First-principles data

* YAuZnIn (F-43m), on the lattice of ScAuZnIn: HSE06 hybrid DFT D(E) averaged from about 0.2 eV below to about 0.2 eV above E$_{F}$ 0.257 states/eV per atom, avg. Fermi velocity v$_{F}$ 10.30 10⁵ m/s
* Hf$_{3}$ZrCN$_{3}$ (P4/mmm, No. 123): r2SCAN+D3(BJ)-ATM+SOC D(E) averaged from about 0.2 eV below to about 0.2 eV above E$_{F}$ 0.272 states/eV per atom
* Sc2ZrN3 (P-3m1): HSE06 hybrid DFT D(E) averaged from about 0.2 eV below to about 0.2 eV above E$_{F}$ 0.140 states/eV per atom
* PdNiO$_{2}$ (R$\bar{3}$m, No. 166), -1% isotropic strain within the (0001) plane: DFT (PBEsol) D(E) averaged from about 0.2 eV below to about 0.2 eV above E$_{F}$ 0.598 states/eV per atom, avg. Fermi velocity v$_{F}$ 3.154 10⁵ m/s, E(ε) − E(0) 2.052 meV atom⁻¹, mean in-plane stress σ$_{∥}$ (positive = tensile) -3.280 GPa